Calculated properties

An O atom (bonded to 1 In and 2 Ga; 2.55 Å from the defect) at an O vacancy holding one H (charge -1; as H on metal; the missing O was bonded to 1 In, 1 Ga and 1 Zn; nearest metals Zn at 1.5 Å, Ga at 1.9 Å, In at 2.2 Å, Zn at 2.7 Å and In at 3.1 Å) in a-InGaZnO₄ (low density, 5.24 g/cc) was studied in LAK on r²SCAN geometries (remark: such values missed their lab check; a learned potential made the glass; metals trap two of the electrons, and in HSE06 such forms are almost never as stable as charge +1), where its ¹⁷O NMR quadrupolar coupling parameter C_Q equals 5.19 MHz.